{"compound": "orthorhombic ordered Sn₀.₂₅Si₀.₇₅", "space_group": "Fmm2", "method": "optB88-vdW", "volume [Å³ per atom]": 25.3}
{"compound": "ordered W₀.₅Mo₀.₅Se₀.₅S₀.₅Te", "system": "ultrathin sheet", "method": "revPBE", "theoretical band-gap energy [eV]": 1.11}
{"compound": "monoclinic MnFe₂Ni₃ (001) surface", "space_group": "P2/m", "system": "film 6.1 angstroms in thickness", "method": "LDA", "magnetization M [μ_B/atom]": 1.81}
{"compound": "trigonal Cu₂Al₃ (101̄0) surface", "space_group": "P3̄m1", "system": "film 3.6 angstroms in thickness", "method": "PBE+D3(BJ)", "E_vac − E_F [eV]": 4.31}
{"compound": "monoclinic zinc tin trioxide", "space_group": "C2/m", "method": "PBEsol", "E_f [eV per atom]": -1.62}
{"compound": "Ta2RuCo", "space_group": "P4/mmm", "system": "(110) surface, 6.4 Å film", "method": "PBEsol", "remark": "not the ground state", "E_surf [J m⁻²]": 2.42}
{"compound": "orthorhombic AuHO₂", "space_group": "Pmn2₁", "system": "ultrathin sheet, 3L", "method": "HSE06@PBE", "remark": "doubtful", "ionization potential [eV]": 7.73}
{"compound": "orthorhombic silicon(IV) oxide (010) surface", "space_group": "Pna2₁", "system": "film 7.1 angstroms in thickness", "method": "PBE", "electron affinity χ [eV]": 4.48, "expt.": "SiO2 (phase not stated): electron affinity = 0.9 eV"}
{"compound": "orthorhombic thallium monofluoride", "space_group": "Pbcm", "system": "ultrathin sheet, 3L", "method": "HSE06@PBE", "theoretical E_g^dir [eV]": 4.059}
{"compound": "triclinic Ga₃Al₃P₅As", "space_group": "P1", "system": "Al-site Zn (next to 2 As and 2 P), 1 out of 6", "method": "PBE", "substitutional energy [eV]": 1.24}
{"compound": "rhombohedral ordered Ga₀.₅Al₁.₅O₃", "space_group": "R3̄", "method": "PBE", "a [Å]": 4.929, "unit cell dimension c [Å]": 13.69}
{"compound": "monoclinic ordered WS₀.₇₅Se₀.₅Te₀.₇₅", "space_group": "Pm", "method": "PET-OMat-S (machine-learned potential)", "remark": "doubtful: it includes the strain energy of another functional's geometry", "E_f [eV per atom]": -0.38}
{"compound": "monoclinic MgSn₃O₄", "space_group": "Cm", "method": "r²SCAN+D3(BJ)-ATM", "theoretical band-gap energy [eV]": 1.44}
{"compound": "rhombohedral LuTlSe₂", "space_group": "R3̄m", "system": "neutral O in an interstitial position, 28-atom simulation cell", "method": "PBE0", "theoretical largest spacing between adjacent energy levels near the Fermi level [eV]": 1.668, "theoretical gap between the highest occupied and lowest unoccupied levels [eV]": 1.668}
{"compound": "Ag6ZnIn", "space_group": "P4/mmm", "system": "neutral In vacancy, 32-atom cell", "method": "PBE", "avg. 1NN radial relaxation around the defect (+ outward, − inward) [Å]": -0.055, "largest displacement of a host atom [Å]": 0.086}
{"compound": "MgLaTl", "space_group": "P-62m", "method": "PBE+D3(BJ)", "theoretical band-gap energy [eV]": 0.00}